Simulation summary

1. amorphous SiO$_2$ film surface with an areal OH density of 4.1/nm², reaction O-H* + Ir(MeCp)(chd) → O-Ir(chd)* + MeCpH (Ir(MeCp)(chd) = (1,3-cyclohexadiene)(methylcyclopentadienyl)iridium) at a full inhibitor layer of (dimethylamino)trimethylsilane (bound by SiMe3(NMe2) + H* → SiC3H9* + C2H7N; 2.8 per nm²), 1.45 nm² cell, gas at 10 Pa: transition-state theory on r2SCAN+rVV10 (remark: not checked against measurements; from a constrained structure, not a true saddle; one patch of a glass that a learned potential made; the final products' energy is unknown; the slab has a lower form; with estimated vibrations) log10 of net reaction events per site per second at 150 °C, disregarding competing reactions -39.7, log10 of net reaction events per site per second at 250 °C, disregarding competing reactions -32.3, log10 of net reaction events per site per second at 350 °C, disregarding competing reactions -27.2
2. bare Pt(111), reaction Ru(acac)3 → C15H20O6Ru* + H* (by C-H scission; Ru(acac)3 = tris(acetylacetonato)ruthenium), 1.67 nm² cell: r2SCAN+rVV10 (remark: not checked against measurements) adsorbed-product state energy with respect to the isolated reactants -3.21 eV
3. amorphous WO3 with 4.1 OH per nm² (a model of tungsten's native oxide), carrying the product of O-H* + Ru(EtCp)(dmpd) → O-Ru(EtCp)* + Hdmpd, reaction Ru(EtCp)* + H2 → RuH* + EtCpH, 1.46 nm² cell: r2SCAN+rVV10 (remark: a structure isn't fully relaxed; one patch of a glass that a learned potential made; the precursor's own reaction is doubtful) r(Ru–H) for the bond formed, product structure 1.55 Å
4. bare (100) face of TiN, tricarbonyl(trimethylenemethane)ruthenium adsorbed on a full inhibitor layer of benzoic acid (bound by PhCOOH → C7H5O2* + ½ H2; 5.6 per nm²), less one molecule per cell,, 1.78 nm² cell, gas at 10 Pa: transition-state theory on r2SCAN+rVV10 (remark: not checked against measurements; with estimated vibrations) log10 θ$_{mol}$,eq (fractional, non-reactive) at 250 °C -10.4